Simulation summary

1. rutile TiO$_{2}$, nitrogen incorporated on the oxygen sublattice, 1 in 16: GGA-PBEsol (remark: doubtful) total spin moment m$_{s}$ of the cell 1 μ_B, maximum site-projected spin moment 0.515 μ_B
2. InAlO$_{3}$ (indium aluminum oxide) [Imma, #74]: PBE0@PBE theoretical band gap 3.88 eV
3. Ga$_{4}$Al$_{4}$P$_{3}$As$_{5}$ [Pm, #6], neutral vacant aluminum site (site 4 of 4), 32-atom cell, from the pure elements: MACE-MPA-0 (machine-learned potential) formation energy E$_{f}$ 3.78 eV
4. NaOH, phosphorus incorporated on the oxygen sublattice in a sheet, 25% P: r²SCAN (remark: doubtful) maximum site-projected spin moment 0.086 μ_B
5. PbSiGe2 [P3m1], neutral Pb vacancy (next to 3 Ge and 1 Si), 32-atom cell, from the pure elements: revPBE (remark: doubtful: it includes the strain energy of another functional's geometry) formation energy E$_{f}$ -0.18 eV
6. GeSi3 [R3m], (11-20) surface, 5.8 Å film, hydrogen-capped: HSE06@PBE ionization potential (IP) 5.17 eV
7. Cd$_{4}$Hg$_{2}$S$_{3}$Se$_{3}$ [P3m1, #156], neutral mercury on the cadmium site (site 2 of 4), 36-atom cell: r²SCAN average outward movement of the atoms coordinating the defect site 0.021 Å, largest displacement magnitude among host-lattice atoms 0.025 Å
8. IrSbS [Pmn2$_{1}$, #31], (1 1 0) slab, 12.1 Å film: LAK ionization potential (IP) 4.97 eV
9. ZrSnS$_{4}$ (zirconium tin sulfide) [P2/m, #10], 2D slab, 2 layers: TPSS theoretical minimum direct band gap 1.016 eV
10. zinc-blende ZnS [F-43m, #216], (1 1 0) slab, 5.7 Å film: HSE06@PBE theoretical minimum direct band gap 3.606 eV [experiment: bulk ZnS (zinc blende, F-43m): band gap 3.7 eV]
11. AlNbO$_{4}$ (aluminum niobium oxide) [Pbcn, #60], neutral niobium on the aluminum site, 48-atom cell, from the pure elements: r²SCAN formation energy E$_{f}$ 3.15 eV
12. WMoSi$_{4}$ (tungsten molybdenum silicide), film with its surfaces parallel to the (010) planes, about 8 Å thick ({001} on the underlying tetragonal axes): RPBE work function 4.34 eV
13. In$_{3}$Al$_{2}$GaN$_{6}$ (indium aluminum gallium nitride) [Cm, #8]: PET-OMAD-S (machine-learned potential) V/N 13.1 Å3/atom
14. Cs$_{2}$SiAsP [Ima2, #46]: GGA-PBEsol mean As–neighbor distance (2 nearest neighbors) 2.392 Å
15. In3Al2PAs4 [R3m], (11-20) surface, 8.4 Å film: GGA-PBE theoretical band gap 1.18 eV
16. GdN [Fm-3m], (001) surface, 4.9 Å film: GGA-PBEsol (remark: doubtful: it includes the strain energy of another functional's geometry) surface energy 0.91 J/m^2
17. α-quartz GeO$_{2}$ [P3$_{1}$21, #152], neutral copper at an interstitial site, 27-atom cell, Ge-rich: r²SCAN (remark: doubtful: it includes the strain energy of another functional's geometry) formation energy E$_{f}$ 2.88 eV
18. orthorhombic CsPbBr3 [Pnma], (010) surface, 4.7 Å film: PET-MAD-S 1.6 (machine-learned potential) surface energy 0.14 J/m^2
19. IrCoCu2Al4 [Cmm2, #35], neutral Ir-site vacancy (V_Ir), 32-atom cell: GGA-PBEsol (remark: doubtful: the average over energy may be far from the value at the Fermi level itself, and can even change the other way) DOS within ~0.4 eV of E$_{F}$ 0.201 states/eV per atom
20. ZrTiN$_{2}$ (zirconium titanium nitride) [P4/mmm, #123], (1 1 0) slab, 8.8 Å film: GGA-PBEsol work function 2.35 eV
21. orthorhombic perovskite SrZrO$_{3}$ [Pnma, #62], (0 0 1) slab, 8.6 Å film: MACE-MPA-0 (machine-learned potential) surface energy 1.08 J/m^2
22. Li-Ag-Al compound Li$_{2}$AgAl [F-43m, #216], neutral vacant lithium site (next to 4 Ag and 4 Li), 32-atom cell: WC DOS within ~0.4 eV of E$_{F}$ 0.334 states/eV per atom
23. C40 CrSi$_{2}$, (0001) slab, 12.6 Å film: LDA (remark: doubtful: it includes the strain energy of another functional's geometry) surface energy 2.22 J/m^2
24. B2 PdCu [Pm-3m, #221], (1 1 0) slab, 6.3 Å film: r²SCAN (remark: doubtful) DOS within ~0.2 eV of E$_{F}$ 0.672 states/eV per atom
25. TiSnSe$_{2}$S$_{2}$, 2D slab: GGA-PBE DOS within ~0.4 eV of E$_{F}$ 0.262 states/eV per atom, ΔE$_{mix}$ vs. isostructural 2D TiSnS$_{4}$ and 2D TiSnSe$_{4}$ 0.345 meV/atom
26. Bi$_{3}$SbTe$_{6}$ [Cm, #8]: GLLB-SC theoretical minimum direct band gap 0.458 eV
27. AuScO$_{2}$ (gold scandium oxide) [P6$_{3}$/mmc, #194], (10-10) slab, 5.6 Å film: GGA-PBEsol theoretical band gap 2.38 eV
28. SnSi4C5 [R3m], P substituting for Si (site 3 of 4), 1 in 16: PET-OMat-S (machine-learned potential) energy of substitution 0.87 eV
29. MnP (manganese phosphide) [Pnma, #62], (1 0 0) slab, 5.1 Å film: RPBE net magnetic moment μ 1.11 μB per atom
30. Co$_{5}$Pd$_{3}$N$_{2}$ (cobalt palladium nitride) [I4/mmm, #139]: GGA-PBE net magnetic moment μ 0.92 μB per atom
31. HfZrO4 [Pc], (010) surface, 5.0 Å film: SevenNet-0 (machine-learned potential) surface energy 1.29 J/m^2
32. osbornite (TiN), (1 1 0) slab, 13.5 Å film: GGA-PBE theoretical band gap 0.00 eV [experiment: bulk TiN (rock-salt (B1), Fm-3m): band gap 0 eV (a metal, no gap)]